First-principles data

[r²SCAN] AuSc₃O₆ (Pbca): net magnetization = 0.0 μB/atom